- gas-phase oxidative addition TaHCp2 + Si2H6 → TaH(SiH3)2Cp2: ωB97X-D3(BJ) cleaved Si-Si bond distance in the product 2.97 Å, Mayer bond order between the formerly bonded Si atoms in the product 0.15, interatomic distance of the shorter new Ta-Si bond in the product 2.58 Å, shorter new Ta-Si bond in the product, Mayer bond order 0.89, product-state d(Ta–Si) for the longer new bond 2.60 Å, tantalum–silicon Mayer bond order, longer new bond in the product 0.86
- third transition state in the aqueous cleavage of the Si-Si bond of Si(SiH3)(OH)2-SiH3 (a cluster model of silicon) by F⁻, no further explicit waters, etchant at 1 mol/L, associative path; at this point: H transfer: B3LYP-D4/C-PCM Si–Si distance to the leaving group 4.072 Å, imaginary frequency (absolute value) 994 cm^-1
- entrance-channel complex of the gas-phase RhCl3 + Si2H6 → Rh(SiH3)2Cl3 oxidative addition, multiplicity = 1: ωB97X-D3(BJ) length of the silicon–silicon bond that breaks during the reaction 2.33 Å, Mayer BO for the Si-Si bond that undergoes cleavage 0.93, Rh–Si distance for the shorter bond formed in the reaction 2.33 Å, Rh–Si bond order (Mayer) for the shorter of the bonds formed in the reaction 0.59, Rh–Si distance for the longer bond formed in the reaction 4.07 Å, Rh–Si bond order (Mayer) for the longer of the bonds formed in the reaction 0.00
- first intermediate in the aqueous cleavage of the Si-Si bond of Si(OH)2-Si on an edge of a ten-atom cage cut from silicon and capped with H, as on a (100) face (a cluster model of silicon) by NH2O⁻, 3 further explicit waters, etchant at 1 mol/L, associative path; at this point: adduct: B3LYP-D4/C-PCM Si–Si distance to the leaving group 2.373 Å
- third transition state in the aqueous cleavage of the Si-Si bond of SiH2-SiH2 in the ring SiH2(SiH2)4 (a cluster model of amorphous silicon) by OH⁻, 3 further explicit waters, etchant at 1 mol/L, associative path; at this point: H transfer: B3LYP-D4/C-PCM Si–Si distance to the leaving group 4.022 Å, imaginary frequency (absolute value) 1063 cm^-1
- first transition state in the aqueous oxidation of the Si-Si bond of Si(OH)3-SiH2CH3 (a cluster model of carbon-doped silicon) by H2O2, 3 further explicit waters, etchant at 1 mol/L, multistep oxidation; at this point: Si-O forms and 3 H transfers: B3LYP-D4/C-PCM Si–Si distance to the leaving group 2.365 Å, imaginary frequency (absolute value) 598 cm^-1, r(Si–O, forming) 1.864 Å, ∠(incoming group···central atom–leaving group) 84 °
- second transition state in the aqueous oxidation of the Si-Si bond of SiF2-Si on an edge of a ten-atom cage cut from silicon and capped with H, as on a (100) face (a cluster model of silicon) by H2O2 with HCl, 3 further explicit waters, etchant at 1 mol/L, its parts already together, multistep oxidation; at this point: 2 Si-O bonds form, Si-Si breaks, O-O breaks and H transfer: B3LYP-D4/C-PCM Si–Si distance to the leaving group 2.425 Å, imaginary frequency (absolute value) 388 cm^-1, r(Si–O, forming) 2.858 Å, ∠(incoming group···central atom–leaving group) 105 °
- the first transition state in the aqueous oxidation of the Si-Si bond of SiF-Si at a corner of a ten-atom cage cut from silicon and capped with H, as on a (111) face (a cluster model of silicon) by H2O2 with NH3, 3 further explicit waters, etchant at 1 mol/L, its parts already together, multistep oxidation; at this point: Si-O forms and H transfer: B3LYP-D4/C-PCM Si–Si distance to the leaving group 2.347 Å, imaginary frequency (absolute value) 519 cm^-1, r(Si–O, forming) 3.095 Å, ∠(incoming group···central atom–leaving group) 74 °
- second intermediate in the aqueous oxidation of the Si-Si bond of Si(OH)2-Si on an edge of a ten-atom cage cut from silicon and capped with H, as on a (100) face (a cluster model of silicon) by H2O2 with HCl, 3 further explicit waters, etchant at 1 mol/L, its parts already together, multistep oxidation; at this point: adduct: B3LYP-D4/C-PCM Si–Si distance to the leaving group 2.358 Å
- TS2 of the HF2⁻-mediated Si-Si bond cleavage in water for the silicon model cluster Si(SiH3)(OH)2-SiH3, no further explicit waters, etchant at 1 mol/L, associative path; at this point: Si-Si breaks and 2 H transfers: B3LYP-D4/C-PCM Si–Si distance to the leaving group 3.422 Å, imaginary frequency (absolute value) 54 cm^-1
- intermediate in the aqueous cleavage of the Si-Si bond of SiF2-Si on an edge of a ten-atom cage cut from silicon and capped with H, as on a (100) face (a cluster model of silicon) by water (helped by H3PO4), 3 further explicit waters, etchant at 1 mol/L, associative path; at this point: adduct: B3LYP-D4/C-PCM Si–Si distance to the leaving group 2.355 Å, Si-O bond length (entering group) 1.707 Å, angle of the new bond relative to the bond to the leaving group 123 °
- Si(OH)3-SiH2SiH3 (Si cluster model), second transition state of Si-Si bond hydrolysis in water, 3 further explicit waters, in pure water, associative path; at this point: Si-Si breaks and H transfer: B3LYP-D4/C-PCM Si–Si distance to the leaving group 3.008 Å, imaginary frequency (absolute value) 120 cm^-1
- the first transition state in the aqueous cleavage of the Si-Si bond of Si(SiH3)(OH)2-SiH3 (a cluster model of silicon) by F⁻, 4 further explicit waters, etchant at 1 mol/L, associative path; at this point: Si-F forms: B3LYP-D4/C-PCM Si–Si distance to the leaving group 2.347 Å, imaginary frequency (absolute value) 34 cm^-1, r(Si–F, forming) 2.438 Å, ∠(incoming group···central atom–leaving group) 75 °
- first intermediate in the aqueous oxidation of the Si-Si bond of Si(OH)3-Si(SiH3)3 (a cluster model of silicon) by peracetic acid, 3 further explicit waters, etchant at 1 mol/L, multistep oxidation; at this point: adduct: B3LYP-D4/C-PCM Si–Si distance to the leaving group 2.377 Å
- first intermediate in the aqueous cleavage of the Si-Si bond of SiH(OH)2-SiH3 (a cluster model of silicon) by NH2O⁻, 3 further explicit waters, etchant at 1 mol/L, associative path; at this point: adduct: B3LYP-D4/C-PCM Si–Si distance to the leaving group 2.369 Å
- earliest intermediate in the solution-phase (aqueous) Si-Si bond cleavage of SiH(SiH3)2-SiH3 (silicon cluster model) by F⁻, 3 further explicit waters, etchant at 1 mol/L, associative path; at this point: adduct: B3LYP-D4/C-PCM Si–Si distance to the leaving group 2.342 Å, Si-F bond length (entering group) 1.885 Å, angle of the new bond relative to the bond to the leaving group 93 °